Calculated properties

Q: What does PBEsol+SOC give for Ni1 Si1 V1 [P6_3/mmc] (remark: doubtful: it includes the strain energy of another functional's geometry)?
A: The energy relative to the Pnma structure is 82.79 meV/atom.

Task: estimate the revTPSS result for Au1 Sn1 Zr1 [P-6m2] (remark: doubtful: it includes the strain energy of another functional's geometry).
Answer: energy relative to the Pnma structure 18.86 meV/atom

Task: estimate the LDA (VWN) result for Co1 Si1 Ta1 [F-43m] (remark: doubtful: it includes the strain energy of another functional's geometry).
Answer: energy relative to the Pnma structure 86.96 meV/atom

Q: What does WC give for ZrPdSi [P63mc] (remark: doubtful: it includes the strain energy of another functional's geometry)?
A: The energy relative to the Pnma structure is 140.5 meV/atom.

Task: estimate the vdW-DF-cx result for PbCl2-type stannous chloride (P21/c symmetry prior to optimization).
Answer: energy relative to the Pnma structure 0.04 meV/atom

Q: What does WC give for Pt1 Si1 Ta1 [F-43m] (remark: doubtful: it includes the strain energy of another functional's geometry)?
A: The energy relative to the Pnma structure is 415.8 meV/atom.

Q: What does LAK give for TlPbBr3 [I4/mcm] (remark: doubtful: it includes the strain energy of another functional's geometry)?
A: The energy relative to the Pnma structure is 49.74 meV/atom.

Q: What does PET-OMat-S (machine-learned potential) give for Ni2Ge [P4/nmm]?
A: The energy relative to the Pnma structure is 34.52 meV/atom.

Task: estimate the r2SCAN-L result for rock-salt HgO [Fm-3m] (remark: doubtful: it includes the strain energy of another functional's geometry).
Answer: energy relative to the Pnma structure 111.9 meV/atom

Q: What does vdW-DF-cx give for NbNiSi [Imm2] (remark: doubtful: it includes the strain energy of another functional's geometry)?
A: The energy relative to the Pnma structure is 74.25 meV/atom.